crystal	symmetry	system	theory	remark	computed smallest direct gap [eV]
zincblende SiSn	-	biaxially strained by +1.5% in the (111) plane, cell otherwise fixed	LDA	doubtful: the gap is so narrow that the bands may be crossed or inverted	0.091
bromoform (CHBr$_3$)	P6$_3$	at 2 gigapascals	vdW-DF-cx	-	3.649
Bi1 Ga1 O6 S1	P312	-	HSE06	doubtful: two programs disagree under PBEsol	3.862
Pb2CdSn3S6	C2/m	-3% uniaxial strain along [100]	GAM	-	0.556
Bi1 Mg2 O6 P1	Cmcm	-	r2SCAN	-	4.269
Ga8 S3 Se5	P3m1	at 0.5 gigapascals	GW (G0W0 from r2SCAN)	-	2.354
Bi1 Cs1 In1 K1	R3m	at 0.5 gigapascals	BLYP	-	0.744
Ba3 O12 Sr1 Ti4	Amm2	-	HSE06	-	3.283